Q: What does AFQMC give for chalcopyrite MgSiN2 (I-42d)?
A: The atomization energy per atom is 5.338 eV/atom.

Q: What does r2SCAN meta-GGA give for orthorhombic SiS₂ ([100] axis strained uniaxially by -1.5%) (remark: doubtful: the k-points may have missed a band edge, or a crossing of bands)?
A: The calculated band gap Eg is 3.3 eV.

Task: estimate the r2SCAN+D3(BJ) result for ZrHf2S2Se4 (P3m1).
Answer: mean atomic volume 24 A^3/atom

Task: estimate the B3LYP result for AlCsSe₃ (Cc).
Answer: calculated band gap Eg 3.1 eV

Task: estimate the r2SCAN+SOC result for GeSi3C6 (Cm) (at 10 GPa).
Answer: near-Fermi-level density of states (DOS, window half-width ≈ 0.2 eV) 0.138 states/eV per atom

Task: estimate the HSE06 hybrid DFT result for AlCdCrF₆ (P312) (remark: doubtful: two programs disagree under PBEsol).
Answer: calculated band gap Eg 3.4 eV

Task: estimate the DFT (PBEsol) result for ordered Al₀.₂₅In₀.₂₅Ga₀.₅As₀.₇₅Sb₀.₂₅ (Amm2) ((001) plane strained biaxially by +4.5%).
Answer: lowest zone-centre optic mode frequency (negative when imaginary) 33.18 cm⁻¹

Q: What does r2SCAN+SOC give for CuAlSeS (Cm)?
A: The ΔEf is -0.7 eV/atom.

Task: estimate the DFT-LDA result for K₂RbP (Fm3̄m).
Answer: c44 16.79 GPa, ν_VRH 0.263, vL (polycrystal) 3.568 km/s, transverse wave speed cT in a polycrystalline solid 2.024 km/s and Debye temperature derived from elastic moduli 217.6 K

Q: What does r2SCAN+D3(BJ) give for Hf₃Ba₄O₁₀ (I4/mmm) (pressurized to 2 GPa)?
A: The low-frequency dielectric constant is 29.

Q: What does DFT (PBEsol) give for PdTiGe (P6̄2m) (+1% [112̄0] uniaxial strain, lateral dimensions fixed) (remark: without LO-TO splitting)?
A: The ω_max(Γ) is 262 cm⁻¹.

Q: What does optB86b-vdW give for ordered Mg₀.₂₅Zn₀.₇₅S₀.₅Te₀.₅ (R3m) (remark: doubtful: it includes the strain energy of another functional's geometry)?
A: The ΔEf is -0.7 eV/atom.

Task: estimate the DFT (PBEsol) result for Y3Ru2Pt (P4/mmm) (remark: doubtful).
Answer: ħω_p,ab 4.178 eV

Task: estimate the DFT (PBEsol) result for Li₅YF₈ (I4̄m2) (constrained to the LaLi₅F₈ lattice).
Answer: lowest zone-centre optic mode frequency (negative when imaginary) -74.86 cm⁻¹

Task: estimate the HSE06 hybrid DFT result for AlZr₂SiGe (Imm2).
Answer: calculated band gap Eg 0.0 eV

Task: estimate the MACE-MPA-0 (machine-learned potential) result for Al₃GdLa₂Te₆ (P1).
Answer: bulk elastic modulus 46 GPa

Task: estimate the WC result for wurtzite BeO ((101̄0) plane strained biaxially by -1%).
Answer: total energy per atom referenced to zero strain 2.424 meV per atom and average of the two in-plane principal stresses (tension taken as positive) -5.026 GPa

Task: estimate the LAK result for In2AlSbAs2 (P3m1) (remark: doubtful: the gap is so narrow that the bands may be crossed or inverted).
Answer: calculated lowest direct band-gap energy E_dir 0.124 eV

Task: estimate the r2SCAN-L result for Sn₂Ag (R3̄m).
Answer: mean atomic volume 26 A^3/atom

Q: What does DFT (PBEsol) give for Ta2Nb2CN (P3m1) (-2% biaxial strain in the (11-20) plane)?
A: The lowest zone-centre optic mode frequency (negative when imaginary) is 74.64 cm⁻¹.

Task: estimate the v2-sregTM result for PtV₄ (R3̄m).
Answer: near-Fermi-level density of states (DOS, window half-width ≈ 0.2 eV) 1.018 states/eV per atom

Task: estimate the r2SCAN+D3(BJ) result for SbScS₂Te (Cm).
Answer: ΔEf -1.1 eV/atom

Task: estimate the r2SCAN+D3(BJ)-ATM result for Al₅N₂As₃ (I4̄m2).
Answer: mean atomic volume 17 A^3/atom

Task: estimate the vdW-DF2 result for Mo₂HfO₈ (P3̄m1).
Answer: calculated lowest direct band-gap energy E_dir 3.198 eV